1. ZrCl4 (P2/c): DFT (LDA) effective mass of electrons 2.07 m_0
2. CdPbTe$_{2}$ (P3m1): DFT-PBE effective mass of electrons 0.33 m_0